Computed values

r2SCAN meta-GGA gives Co6 Ir1 Ni2 Pt1 [Pm, #6] a computed VBM–CBM gap of 0.0 eV. HSE06 hybrid DFT predicts that the (010) surface of Cd3STe2 [Imm2] (13.3 Å film) has a computed VBM–CBM gap of 1.9 eV. HSE06 hybrid DFT predicts that Ru3GeSi2 [P4/mmm] has a computed VBM–CBM gap of 0.0 eV. DFT-LDA gives the (100) surface of ScAu3 [Pmmn] (4.8 Å film) a computed VBM–CBM gap of 0.0 eV.